Ba3NiO4 (space group Immm)
functional: r2SCAN+U+rVV10
density: 6.41 g/cm³
energy above competing phases: 39 meV/atom

NaSnTa2S4 (space group R-3m, No. 166)
functional: optB86b-vdW
density: 6.78 g/cm³
states at Fermi level: 0.21 per eV per atom

Li4EuP2 (space group R-3m, No. 166)
functional: r2SCAN
density: 3.34 g/cm³
energy above competing phases: -6 meV/atom
cohesive energy: 3.14 eV/atom
states at Fermi level: 0.21 per eV per atom

MoReB (space group Fmmm)
functional: r2SCAN
density: 13.78 g/cm³
cohesive energy: 6.76 eV/atom
states at Fermi level: 0.56 per eV per atom

Li5Pd4Zn2Ga7 (space group P-3m1, No. 164)
functional: r2SCAN
density: 7.07 g/cm³
energy above competing phases: 25 meV/atom
cohesive energy: 3.10 eV/atom
states at Fermi level: 0.25 per eV per atom

V2O5 (space group Cmcm)
functional: r2SCAN
density: 2.92 g/cm³
energy above competing phases: 59 meV/atom
cohesive energy: 5.78 eV/atom
measured: V2O5 (Pmmn): cohesive energy 5.68 eV per atom (atomization enthalpy at 298 K, from measured heats, thermochemical cycle); V2O5 (rhombic, Pmmn): density 3.357 g/cm³ (291 K)

Hf2V3Os (space group R-3m, No. 166)
functional: r2SCAN
density: 12.00 g/cm³
energy above competing phases: -68 meV/atom
cohesive energy: 6.20 eV/atom
states at Fermi level: 0.76 per eV per atom

RbPtBr3 (space group C2/m, No. 12)
functional: r2SCAN+rVV10
density: 5.24 g/cm³
energy above competing phases: 121 meV/atom
cohesive energy: 3.23 eV/atom